Crystal  Space group  Case  Method  Result
PdSeS  P212121, orthorhombic  -  r2SCAN+rVV10  magnetic moment per atom 0.00 μB per atom
Mn15RuN16  Im-3m, cubic  -  r2SCAN  magnetic moment per atom 0.10 μB per atom
Rb5AgP2  P63/mmc, hexagonal  start: r²SCAN  G₀W₀@r2SCAN  minimum direct gap from r²SCAN-based G₀W₀ 1.21 eV; lowest direct bandgap relative to the fundamental bandgap (one-shot GW from r2SCAN) 0.17 eV
Bi2(CO3)3  R-3c, rhombohedral  -  HSE06  volume 13.9 Å³ per atom
FeGa2  P4/mmm, tetragonal  (111)-oriented surface  r2SCAN  workfunction 4.45 eV
Y2HfS5  Pnma, orthorhombic  -  DD-RSH-CAM with spin-orbit coupling  calculated DD-RSH-CAM Eg(min. direct) − Eg(fundamental) 0.00 eV
MgIn2SnN4  Pmn21, orthorhombic  (120)-oriented surface  r2SCAN+rVV10  surface formation energy 1.77 J/m2
MgSi2O5  Ima2, orthorhombic  -  r2SCAN  E_f -3.00 eV per atom
Ni3Ga2Si  P-3m1, trigonal  -  r2SCAN  magnetic moment per atom 0.00 μB per atom
Sc2OSe2  C2/m, monoclinic  -  the study of doping limits (r2SCAN, against HSE06's band edges)  n-type dopability limit below the conduction-band minimum (CBM) -0.70 eV; E_pin(p-type) − E_VBM -0.04 eV
TlMo3Te3  P63/m, hexagonal  -  r2SCAN+rVV10  volumetric mass density 8.04 g/cm3; E_compound − E_competing phases -83 meV per atom; atomization energy per atom 4.32 eV per atom
CuHgZnAlTe4  I-4  -  DD-r2SCANH with spin-orbit coupling  calculated band gap 1.35 eV
RbKCuP  Pnma, orthorhombic  -  r2SCAN+rVV10  elastic shear modulus 9 GPa; Young modulus 24 GPa
AgBiCr4O14  I4, tetragonal  -  r2SCAN  E_f -1.60 eV per atom
Ba5Sr2Cu2Bi  Cmc21, orthorhombic  -  r2SCAN+rVV10  volumetric mass density 4.62 g/cm3; E_compound − E_competing phases 80 meV per atom; atomization energy per atom 2.84 eV per atom; N(EF) 0.55 per eV per atom
HfTi2  P6/mmm, hexagonal  -  r2SCAN  volumetric mass density 7.94 g/cm3; E_compound − E_competing phases -19 meV per atom; atomization energy per atom 5.28 eV per atom; N(EF) 0.57 per eV per atom